| crystal | symmetry | theory | remark | formation energy from the elements [eV atom⁻¹] | expt. |
|---|---|---|---|---|---|
| Ta3Nb3AsP5 | Cm | DFT-r2SCAN | - | -1.0 | - |
| smithsonite (zinc carbonate) | - | MACE-MPA-0 (machine-learned potential) | - | -1.6 | formation enthalpy -812.78 kJ/mol (298.15 K) |
| orthorhombic ordered Sb₂Se₁.₅S₁.₅ | Pmn2₁, No. 31 | PBE+D3 | doubtful: it includes the strain energy of another functional's geometry | -0.3 | - |
| ZrSnS4 | Imma | DFT-PBE | - | -0.9 | - |
| ScAlGaN3 | C2/c | DFT-r2SCAN | doubtful: it includes the strain energy of another functional's geometry | -1.2 | - |
| trigonal Si₂SnC | P31m, No. 157 | PW91 | doubtful: it includes the strain energy of another functional's geometry | 0.4 | - |
| orthorhombic sodium magnesium vanadium oxide NaMgVO₄ | Cmcm, No. 63 | PW91 | doubtful: it includes the strain energy of another functional's geometry | -2.5 | - |
| LiNbO3-type magnesium titanate | R3c, No. 161 | DFT-PBE | doubtful: it includes the strain energy of another functional's geometry | -2.9 | MgTiO3 (R-3): formation enthalpy -1576.2 kJ/mol |